DFT results

Formula, Symmetry, Case, Theory, Remark, Result
β-Ge₃N₄, #176, "point defect Cu_Ge, substituted fraction x = 1/18", PBEsol, -, net spin moment of the cell 3 μB; largest spin moment on one atom 0.784 μB
LuCuO₃, #62, "point defect F_O (next to 2 Cu), substituted fraction x = 1/24", r2SCAN, -, net spin moment of the cell 1 μB; largest spin moment on one atom 0.259 μB
NiBiF₅, #15, "point defect Si_Bi, substituted fraction x = 1/4", PBEsol, not the ground state, net spin moment of the cell 7 μB; largest spin moment on one atom 1.563 μB
CdS, #8, "point defect As_S (site 4 of 6), substituted fraction x = 1/24", r2SCAN+D4, "doubtful: the moment doesn't fit the electron count, so bands are partly filled on this k-mesh", net spin moment of the cell 0.778 μB; largest spin moment on one atom 0.286 μB
Hf₂Se₃Te, #10, "neutral point defect V_Se (site 3 of 3), calculated in a cell of 24 atoms", rVV10, "doubtful: the moment doesn't fit the electron count, so bands are partly filled on this k-mesh", net spin moment of the cell 1.714 μB; largest spin moment on one atom 0.201 μB
Rb₃IrO₄, #139, "point defect Cl_O, 25% Cl doping", LDA, -, net spin moment of the cell 1 μB; largest spin moment on one atom 0.512 μB
YCuMnTe₃, #63, "point defect Fe_Mn, substituted fraction x = 1/6", HSE06, -, net spin moment of the cell 29 μB; largest spin moment on one atom 4.517 μB
ZnInAlTe₄, #82, "point defect Zr_In, substituted fraction x = 1/5", PBEsol+SOC, -, "net spin moment of the cell 0.922 μB; largest spin moment on one atom 0.508 μB; largest orbital moment on one atom, in size 0.012 μB"
La₂ScTaO₇, #74, "point defect Cd_Sc, substituted fraction x = 1/4", PBEsol, -, net spin moment of the cell 1 μB; largest spin moment on one atom 0.243 μB
cubic HfV₂O₇, #205, "point defect Lu_Hf, substituted fraction x = 1/4", HSE06, -, net spin moment of the cell 1 μB; largest spin moment on one atom 0.073 μB
FePd₂Ni₅, #55, "neutral point defect V_Fe, calculated in a cell of 32 atoms", r2SCAN, doubtful, net spin moment of the cell 27.47 μB
In₃GaN₄, #115, "neutral point defect V_In (site 2 of 2), calculated in a cell of 32 atoms", r2SCAN+rVV10, -, net spin moment of the cell 3 μB; largest spin moment on one atom 0.620 μB